Computed values

scandium-doped ZrO₂ in the polar Pca2_1 phase, Sc on 6.25% of cation sites with compensating V_O on 1.56% of O sites, (111)-oriented film at -2% epitaxial strain, biaxial, one Zr₃₀Sc₂O₆₃ special quasirandom structure, uniform switching through the t-phase
functional: DFT (LDA)
remark: the same calculation in r2SCAN+rVV10 missed its lab check; probably an upper bound; real films switch at far lower fields
homogeneous-switching coercive field from the path's steepest slope, forward: 8.5 MV/cm
intrinsic coercive field for backward switching, from the steepest slope of the energy path: 10.2 MV/cm

free pair of neutral strontium and iodine atoms, lowest-energy electronic solution found, vs. two non-interacting atoms
functional: scalar-relativistic Hartree-Fock
remark: not checked against measurements
interatomic potential at 2.4 Å: -0.345 eV
interatomic potential at 2.6 Å: -1.898 eV

pristine RuAl(110), C atom (bonded to 3 H and C) of intact adsorbed Pt(MeCp)Me3, surface coverage 1.00 nm⁻²
functional: PBEsol ΔSCF on r2SCAN+rVV10 geometries
remark: not checked against measurements; partly dissociated, with a bond stretched by over 18%; at best metastable, as a reacted form is lower
core-level C 1s binding-energy shift (relative to C bonded to 3 H and C in gaseous Pt(MeCp)Me3, after adding the adsorbate-free surface's work function): -1.32 eV

amorphous InGaZnO₄ cooled from the melt at 3 K/ps, O atom (bonded to 1 In, 1 Ga and 2 Zn; 3.78 Å from the defect) at interstitial H (charge -1; as a hydroxyl; nearest metals Zn at 2.3 Å, Zn at 2.6 Å, Zn at 2.6 Å, In at 2.7 Å and Zn at 2.9 Å)
functional: LAK on r2SCAN geometries
remark: such values missed their lab check; a learned potential made the glass; metals trap two of the electrons, and in HSE06 such forms are almost never as stable as charge +1; includes a lasting rearrangement of the glass
¹⁷O QCC (C_Q): -2.97 MHz

ferroelectric orthorhombic HfO₂, Al dopant on a Hf site, charge +1, spin 1, about C1 symmetry, nucleus: O with 3 Hf at 2.00 to 2.22 Å, 2.67 Å from the atom with the most spin
functional: hybrid DFT (HSE06)
remark: a lower, rearranged state exists; the electron may be partly the host's own
isotropic hyperfine interaction with the oxygen-17 nucleus: -5.17 MHz
¹⁷O anisotropic hfi parameter (A∥ − a)/2: -4.56 MHz
¹⁷O quadrupolar coupling constant C_Q: 1.81 MHz
asymmetry parameter η: 0.50
spin-up minus spin-down electron count in the atom's Voronoi cell: 0.050 electrons
s-projected spin magnetization within the atom's PAW sphere: 0.002 electrons

the reaction H2* → 2 H* on Mo(321) precovered with 10.8 F per nm², 1.11 nm² cell
functional: rev-vdW-DF2
remark: not checked against measurements
energy change of the surface reaction, each species adsorbed on its own: -0.46 eV

non-crystalline Al₂O₃ with 7.2 surface OH groups per square nanometer, reaction O-H* + MoO2Cl2 → O-MoO2Cl* + HCl at a full inhibitor layer of ethanethiol (bound by EtSH + OH* → C2H5S* + H2O; 4.5 per nm²), 1.11 nm² supercell, gas pressure 10 Pa
functional: transition-state theory on r2SCAN+rVV10
remark: not checked against measurements; an unconfirmed saddle; one patch of a glass that a learned potential made; the slab has a lower form; with estimated vibrations
log10 of the frequency factor for reaction of the adsorbed molecule in s⁻¹ at 400 °C: 13.2
log10 k_fwd (k_fwd in s⁻¹, adsorbed reactant) at 400 °C: 3.1

bare C54-TiSi₂(001) slab, reaction Ru(acac)2(CO)2 → Ru(acac)(CO)2* + acac* (with further changes of bonds; Ru(acac)2(CO)2 = bis(acetylacetonato)dicarbonylruthenium), 1.57 nm² supercell, gas pressure 10 Pa
functional: transition-state theory on r2SCAN+rVV10
remark: this method missed its lab check on sticking probabilities; a higher saddle may lie on the way; a lower, reacted state exists; crowded by its periodic images; other bonds change too; the slab has a lower form
log10(k_−1/s⁻¹) for the reverse step at 250 °C: 3.6

Zn solute at the fcc Cu Σ3 (111)[1-10] STGB (coherent twin), 1.51 at/nm² of solute
functional: RPBE
remark: the same calculation in r2SCAN missed its lab check; the solute's site lies off the boundary plane
strongest-binding-site segregation energy, relative to the most stable site in bulk Cu (negative if bound): 0.00 eV

oxidative addition MoBr₄(g) + SiH₄(g) → MoH(SiH₃)Br₄(g)
functional: ωB97M-V on a saddle from the learned potential OrbMol-v2
remark: not checked against measurements; DFT didn't confirm this saddle
E_el(TS) − ΣE_el(isolated reactants) for the singlet path: 102.4 kJ/mol

Ir_2 on β-Si₃N₄(10-10) (4.5 NH₂ nm⁻² and 4.5 NH nm⁻²), most favorable adsorption geometry found, cluster unreacted with the surface
functional: rev-vdW-DF2
remark: the same calculation in r2SCAN+rVV10 missed its lab check; a lower flat form between the capping groups may have been missed; rests on an intact structure that is metastable against reacting with the surface
energy per atom relative to the bulk metal: 3.92 eV
mean adsorption energy per atom relative to free atoms (positive = exothermic): 3.79 eV

peracetic acid (PAA) oxidation of the Si–Si bond of the Si model cluster SiH₂(OH)–Si(OH)₃ in aqueous solution, 3 additional explicit water molecules, 1 M etchant, stepwise oxidation
functional: ωB97M-V/C-PCM//B3LYP-D4
remark: this method missed its lab check
Gibbs energy of activation at 25 °C taken as the largest increase from the reactants or any preceding minimum: 86.5 kJ/mol
log10 of the reaction rate per bond in 1/s from the Eyring equation at 25 °C with 1 M etchant: -2.4

bimolecular gas-phase abstraction step CH₃ + MoBr₄ → CH₃Br + MoBr₃
functional: ωB97M-V//ωB97X-D3(BJ)
remark: this method missed its lab check on transition metals' reaction enthalpies
enthalpy of reaction at 298 K: -33.2 kJ/mol
reaction Gibbs free energy (T = 100 °C, p = 1 bar): -40.3 kJ/mol
reaction Gibbs free energy (T = 200 °C, p = 1 bar): -42.3 kJ/mol
reaction Gibbs free energy (T = 300 °C, p = 1 bar): -44.2 kJ/mol
reaction Gibbs free energy (T = 400 °C, p = 1 bar): -46.0 kJ/mol

amorphous MgSiO3, reaction Mg-O + HF → Mg-F + H-O of one molecule with one Mg-O bond, at one 2.02 Å bond picked for a low product, with the attacked Mg bonded to 5 O, and the leaving O to 1 Si and 2 Mg at angles of 91° and 137° to the bond
functional: r2SCAN+rVV10
remark: this method missed its lab check on reaction energies; a learned potential made the glass; other bonds change too; the search is unsure in glasses with a metal; counted from a lower form of the glass
energy change on reaction, starting from the free gas and the gas-free glass (negative when favoured): -1.77 eV

pristine TiN(100), Hf atom (in C6H18HfN3; bonded to 3 N, and to N of the surface) of the adsorbed product of the step Hf(NMe2)4 → Hf(NMe2)3* + NMe2*, surface coverage 0.86 nm⁻²
functional: r2SCAN on r2SCAN+rVV10 geometries
remark: the program warned about the relaxation's electronic state; the product may have lower forms
net Bader charge of the hafnium atom in the ground state: 2.14 e
Bader charge on Hf in the core-hole state, including the charge of the hole: 1.86 e
adsorbate's uptake of Bader electrons in response to core ionisation (overstates the charge transfer): 1.11

Si(111), with one H on each top Si atom, band of the symmetric C-H stretch of CH3 bonded to C (3 modes per cell) at the reacting site after the step Si-H* + Hf(NEtMe)4 → Si-Hf(NEtMe)3* + HNEtMe, 1.2 nm² cell
functional: r2SCAN+rVV10
remark: not checked against measurements; this method's intensities are noisy on Si and Ge, and weak ones by twofold or more; the product may have lower forms
surface-normal component of the infrared intensity per cell: 0.0 km/mol

Ca-doped wurtzite ZnO with Ca on 25% of cation sites, (0001) film, biaxial strain ε = -1%, one quasi-random cation arrangement in a Zn₃₆Ca₁₂O₄₈ cell
functional: DFT (r2SCAN)
remark: not checked against measurements
lattice parameter a: 3.344 Å
lattice parameter c: 5.305 Å

Ni-Al compound NiAl in Pm-3m, No. 221, suspended (110)-oriented film, 1.82 nm in thickness,, [1-10] transport, 9 ML slab, 300 K
functional: PBEsol on rescaled r2SCAN geometries
remark: not checked against measurements
ballistic Landauer conductance per unit width at μ − E_F = -0.2 eV: 21.8 G₀/nm
ballistic Landauer conductance per unit width at μ − E_F = -0.1 eV: 21.5 G₀/nm
ballistic Landauer conductance per unit width at μ − E_F = +0.1 eV: 20.8 G₀/nm
ballistic Landauer conductance per unit width at μ − E_F = +0.2 eV: 21.8 G₀/nm

perovskite-structured LaScO₃, pseudomorphic (001) layer, equibiaxial strain +1%, crystal symmetry P21/m, pseudocubic axis convention a ≤ b
functional: r2SCAN+rVV10
remark: not checked against measurements
lattice parameter a: 4.082 Å
lattice constant b: 4.082 Å
c: 4.013 Å
V_f.u.: 66.85 Å³
mean octahedron–anion–octahedron bond angle: 148.6 deg
greatest deviation of any interaxial angle from 90°: 1.2 deg

a-InGaZnO (In:Ga:Zn = 1:2:1), Ga atom (with a share of the trapped electrons; neighbours O at 1.84, 1.91 and 1.97 Å; nearest metal In at 2.55 Å; 2.6 Å from the defect) at an O vacancy holding one H (charge -1; as H on metal; the missing O was bonded to 1 In, 1 Ga and 1 Zn; nearest metals In at 2.0 Å, Zn at 2.1 Å, Ga at 2.6 Å, Ga at 3.2 Å and Zn at 3.5 Å)
functional: r2SCAN ΔSCF
remark: not checked against measurements; a learned potential made the glass; metals trap two of the electrons, and in HSE06 such forms are almost never as stable as charge +1; includes a lasting rearrangement of the glass; without the cell's charged background, about 0.2 eV higher per unit of positive charge
Ga 2p XPS binding energy shift vs. the mean over Ga atoms in the defect-free film: -0.46 eV

bilayer van der Waals heterostructure of SnSe₂ on ZrSe₂ in the antiparallel AbC AcB configuration, sites labeled bottom to top, uppercase for anions and lowercase for cations, strained to the same lattice parameter
functional: HSE06-D3(BJ) on r2SCAN+rVV10 geometries
remark: not checked against measurements
electrostatic potential jump from the vacuum below to the vacuum above: 40.3 mV

B/P co-doped amorphous silica (3 B and 2 P per 14 Si, Si₂₈B₆P₄O₇₅ supercell), reaction Si-O + H2 → Si-H + H-O of one molecule with one Si-O bond, for one representative 1.61 Å Si–O bond, attacked Si coordinated by 4 O, leaving O by 2 Si, Si–O–Si angle 137°
functional: rev-vdW-DF2 on r2SCAN+rVV10 geometries
remark: barely checked against measurements; the glass is a bond-switching model; probably about 0.2 eV too low, to judge by coupled cluster on molecules
TS energy (relative to the isolated molecule and bare glass): 2.67 eV
activation energy relative to the molecule's lowest-energy state next to the bond: 2.63 eV

a-InGaZnO (In:Ga:Zn = 2:2:1), Ga atom (with a share of the trapped electrons; neighbours O at 1.89, 1.90 and 1.90 Å; nearest metal In at 2.59 Å; 2.83 Å from the defect) at interstitial H (charge -1; as a hydroxyl; nearest metals Zn at 2.3 Å, Zn at 2.4 Å, Ga at 2.7 Å, Zn at 2.7 Å and Ga at 2.7 Å)
functional: LAK on r2SCAN geometries
remark: such values missed their lab check; a learned potential made the glass; the structure isn't a minimum in HSE06; metals trap two of the electrons, and in HSE06 such forms are almost never as stable as charge +1
⁷¹Ga C_Q: -16.7 MHz
electric field gradient asymmetry parameter: 0.31

hafnium zirconium oxide HfZrO₄ in P-1, No. 2, Na dopant on a Hf site, chemically ordered alloy
functional: DD-RSH-CAM
(+1/0) level relative to the valence band maximum: 1.49 eV
(+1/0) level's depth below the conduction band minimum: 5.02 eV
(0/-1) level relative to the valence band maximum: 2.25 eV
(0/-1) level's depth below the conduction band minimum: 4.26 eV
(-1/-3) level relative to the valence band maximum: 2.35 eV
(-1/-3) level's depth below the conduction band minimum: 4.16 eV